Computed values

When strained Al₂₈Ga₁₈In₂N₄₈:Sn with ε = +2% is calculated with HSE (32% exact exchange) with Kumagai-Oba charge correction, the (+/−) CTL depth is 0.124 eV, the U value of the defect is -0.164 eV and the optical ionisation energy is 1.51 eV.